Computed values

According to r2SCAN+rVV10, the reaction [C4H6O2]H* + RuO4 → [C4H6O2]ORuO2(OH)* at a full inhibitor layer of butanoic acid (bound by nPrCOOH → C4H7O2* + ½ H2; 6.3 per nm²) on clean (0001) facet of Ru (1.57 nm² cell) (remark: an unconfirmed saddle) has a Bader charge of the reacting C atom at the transition state of -0.07 e and a Bader charge of the reacting H atom at the transition state of 0.47 e.